Computed values

| compound | system | method | remark | result |
|---|---|---|---|---|
| pseudomorphic V overlayer on Fe(100) | - | RPBE | the same calculation in r2SCAN+rVV10 missed its lab check on wetting | energy per atom to add monolayer 1 from the unstrained bulk metal (negative if it wets) -0.02 eV; energy per atom to add monolayer 2 from the unstrained bulk metal 0.01 eV; energy per atom to add monolayer 3 from the unstrained bulk metal -0.05 eV; change in surface energy from the first monolayer, against the bulk metal -0.05 J/m²; binding energy per atom of the first monolayer against free atoms (positive if bound) 4.86 eV; energy per atom to bury the first monolayer under the substrate's top layer -0.16 eV |
| clean Si(001)-(2×1) surface, εxx = εyy = −3.0% | reaction In (adatom) + Si (top layer) → In (top layer) + Si (adatom) (an adatom's exchange into the top layer), 2.22 nm² cell | HSE06-D3(BJ)//r²SCAN+rVV10 | not checked against measurements | reaction energy 1.41 eV |
| bilayer of α-In2Se3-type Ga2S3 (fourfold side up) on α-In2Se3-type Ga2S3 (fourfold side down) sliding from AbBcA BcAaB to AbBcA CaBbC stacking | sites lettered from the bottom, anions in capitals | rev-vdW-DF2 | not checked against measurements | lattice constant (fixed at the lone layer's) 3.616 Å |
| OH-terminated amorphous HfO2 (6.7 OH nm⁻²) | reaction [C4H7O2]* + HfCp(NMe2)3 → NMe2* + [C4H7O2]Hf(C5H5)(NMe2)2* (HfCp(NMe2)3 = (cyclopentadienyl)tris(dimethylamido)hafnium) at a full inhibitor layer of butanoic acid (bound by nPrCOOH + OH* → C4H7O2* + H2O; 5.0 per nm²), less one molecule per cell,, 1.19 nm² cell, gas at 10 Pa | transition-state theory on r²SCAN+rVV10 | not checked against measurements; from a constrained structure, not a true saddle; one patch of a glass that a learned potential made; the final products' energy is unknown; with estimated vibrations | log10 of the net rate per site in s⁻¹, ignoring competing reactions (150 °C) -42.7; log10 of the net rate per site in s⁻¹, ignoring competing reactions (250 °C) -35.4; log10 of the net rate per site in s⁻¹, ignoring competing reactions (350 °C) -30.5 |